DFT results

- Al2SbBi (space group P-4m2): GGA-PBEsol elastic constant C33 71.93 GPa, elastic constant C44 33.00 GPa, Poisson's ratio (Hill average) 0.274, longitudinal speed of sound in a polycrystal 3.981 km/s, transverse speed of sound in a polycrystal 2.222 km/s, elastic Debye temperature 235.4 K
- BaHSI (space group P6_3mc): WC elastic constant C33 29.19 GPa, elastic constant C44 7.08 GPa, Poisson's ratio (Hill average) 0.369, longitudinal speed of sound in a polycrystal 2.666 km/s, transverse speed of sound in a polycrystal 1.216 km/s, elastic Debye temperature 128.0 K
- Ba2TiS2Te2 (space group I4/mmm): GGA-PBEsol elastic constant C33 82.46 GPa, elastic constant C44 9.63 GPa, Poisson's ratio (Hill average) 0.311, longitudinal speed of sound in a polycrystal 3.818 km/s, transverse speed of sound in a polycrystal 1.998 km/s, elastic Debye temperature 218.5 K
- BaMg2ZnGa (space group I4mm): GGA-PBEsol elastic constant C33 50.60 GPa, elastic constant C44 23.50 GPa, Drude plasma energy (mean over directions) 4.261 eV, Drude plasma energy (in the basal plane) 3.749 eV, Drude plasma energy (along c) 5.133 eV, resistivity times mean free path, ρλ (mean over directions) 16.50 10⁻¹⁶ Ω m²
- ordered PtS0.5Se0.5 (space group P-4m2): r²SCAN elastic constant C33 295.2 GPa, elastic constant C44 22.75 GPa, Poisson's ratio (Hill average) 0.395, longitudinal speed of sound in a polycrystal 4.050 km/s, transverse speed of sound in a polycrystal 1.688 km/s, elastic Debye temperature 209.0 K
- Y3Au2Ga (space group P4/mmm): GGA-PBEsol elastic constant C33 123.8 GPa, elastic constant C44 41.17 GPa, Poisson's ratio (Hill average) 0.319, longitudinal speed of sound in a polycrystal 3.840 km/s, transverse speed of sound in a polycrystal 1.979 km/s, elastic Debye temperature 234.5 K
- Nb2MoRu4Ag (space group P4/mmm): GGA-PBEsol elastic constant C33 279.5 GPa, elastic constant C44 113.3 GPa, Poisson's ratio (Hill average) 0.378, longitudinal speed of sound in a polycrystal 5.548 km/s, transverse speed of sound in a polycrystal 2.456 km/s, elastic Debye temperature 334.3 K
- ordered WSe1.25Te0.75 (space group P3m1): rVV10 elastic constant C33 54.62 GPa, elastic constant C44 15.25 GPa, Poisson's ratio (Hill average) 0.224
- BaSr3AsBiO (space group I4mm): GGA-PBEsol elastic constant C33 60.87 GPa, elastic constant C44 22.51 GPa, highest zone-centre vibration of the computed cell 292.8 cm⁻¹, energy of mixing from Sr4AsBiO and Ba4AsBiO in the I4mm structure -10.80 meV/atom, Poisson's ratio (Hill average) 0.234, longitudinal speed of sound in a polycrystal 3.720 km/s
- SrMgAl3 (space group I-4m2): HSE elastic constant C33 111.2 GPa, elastic constant C44 48.17 GPa, Poisson's ratio (Hill average) 0.192, longitudinal speed of sound in a polycrystal 6.160 km/s, transverse speed of sound in a polycrystal 3.804 km/s, elastic Debye temperature 435.7 K
- SrMgBiH (space group P4/nmm): GGA-PBEsol elastic constant C33 46.49 GPa, elastic constant C44 30.94 GPa, Poisson's ratio (Hill average) 0.210, longitudinal speed of sound in a polycrystal 3.513 km/s, transverse speed of sound in a polycrystal 2.127 km/s, elastic Debye temperature 245.3 K
- Ca2IrZnC (space group P4/mmm): HSE elastic constant C33 417.7 GPa, elastic constant C44 29.69 GPa, Poisson's ratio (Hill average) 0.254, longitudinal speed of sound in a polycrystal 4.928 km/s, transverse speed of sound in a polycrystal 2.829 km/s, elastic Debye temperature 344.2 K
- Nb8Cr (space group I4/mmm): GGA-PBEsol elastic constant C33 268.2 GPa, elastic constant C44 8.18 GPa, Poisson's ratio (Hill average) 0.448
- AgScMnCl6 (space group P312): GGA-PBEsol elastic constant C33 46.76 GPa, elastic constant C44 8.52 GPa, largest spin moment on one atom 4.401 μB, Poisson's ratio (Hill average) 0.362, longitudinal speed of sound in a polycrystal 3.965 km/s, transverse speed of sound in a polycrystal 1.841 km/s
- Pd5AgTe (space group P4/mmm): HSE elastic constant C33 180.0 GPa, elastic constant C44 58.44 GPa, Poisson's ratio (Hill average) 0.355, longitudinal speed of sound in a polycrystal 4.264 km/s, transverse speed of sound in a polycrystal 2.020 km/s, elastic Debye temperature 262.4 K
- In2Al2SbAs3 (space group P-4m2): GGA-PBEsol elastic constant C33 81.81 GPa, elastic constant C44 35.88 GPa, Poisson's ratio (Hill average) 0.290, Vickers hardness (empirical estimate) 4.389 GPa, longitudinal speed of sound in a polycrystal 4.488 km/s, transverse speed of sound in a polycrystal 2.441 km/s